First-principles data

NaFeAs in P4/nmm (-1.2% biaxial strain in the (001) plane) was studied in MACE-MPA-0 (machine-learned potential), where its energy difference ΔE with respect to the unstrained lattice equals 1.683 meV per atom and its mean in-plane normal stress in the tension-positive convention equals -1.377 GPa. tetragonal VFe3N in P4/mmm (-0.5% biaxial strain in the (110) plane) was studied in MACE-MPA-0 (machine-learned potential), where its energy difference ΔE with respect to the unstrained lattice equals 0.715 meV per atom and its mean in-plane normal stress in the tension-positive convention equals -2.120 GPa. Within PET-OMat-S (machine-learned potential), Cu2NiSn in Cmcm (-1% biaxial strain in the (001) plane) is found to have an energy difference ΔE with respect to the unstrained lattice of 1.549 meV per atom and a mean in-plane normal stress in the tension-positive convention of -1.861 GPa. cubic Ni3Si in Pm-3m (+3.6% biaxial strain in the (111) plane) was studied in PET-OMat-S (machine-learned potential), where its energy difference ΔE with respect to the unstrained lattice equals 34.31 meV per atom and its mean in-plane normal stress in the tension-positive convention equals 12.81 GPa. wurtzite AlN (-1.5% biaxial strain in the (11-20) plane) was studied in rSCAN, where its energy difference ΔE with respect to the unstrained lattice equals 6.379 meV per atom and its mean in-plane normal stress in the tension-positive convention equals -6.468 GPa. trigonal Ga2AlAs3 in P3m1 (-2.4% biaxial strain in the (10-10) plane) was studied in DFT-LDA, where its energy difference ΔE with respect to the unstrained lattice equals 12.84 meV per atom and its mean in-plane normal stress in the tension-positive convention equals -3.945 GPa. monoclinic ordered Ta0.5Nb0.5As0.25P0.75 in C2 (-1% uniaxial strain along [010]) was studied in GGA-PBEsol, where its energy difference ΔE with respect to the unstrained lattice equals 1.153 meV per atom and its uniaxial tensile stress (negative in compression) equals -2.279 GPa. monoclinic AlB5P6 in Cm (+0.8% uniaxial strain along [100]) was studied in PET-OMat-S (machine-learned potential), where its energy difference ΔE with respect to the unstrained lattice equals 0.661 meV per atom and its uniaxial tensile stress (negative in compression) equals 2.039 GPa. A two-dimensional structure of ordered SnS0.75Se0.25 (+2.25% biaxial strain in its plane) was studied in MACE-MPA-0 (machine-learned potential), where its energy difference ΔE with respect to the unstrained lattice equals 6.306 meV per atom and its average in-plane stress (tensile positive) equals 1.859 N/m. Within SevenNet-0 (machine-learned potential), Co7Ge4 in P-6m2 (+1.5% biaxial strain in the (0001) plane) is found to have an energy difference ΔE with respect to the unstrained lattice of 4.752 meV per atom and a mean in-plane normal stress in the tension-positive convention of 4.057 GPa. Within GGA-PBEsol, tetragonal TiW4Ru5 in P4/mmm (+1.6% biaxial strain in the (001) plane) (remark: doubtful) is found to have an energy difference ΔE with respect to the unstrained lattice of 9.344 meV per atom. Within MACE-MPA-0 (machine-learned potential), Tl2CdSnTe4 in I-42m (+1.5% uniaxial strain along [110], other dimensions held) is found to have an energy difference ΔE with respect to the unstrained lattice of 0.654 meV per atom and a uniaxial tensile stress (negative in compression) of 0.395 GPa.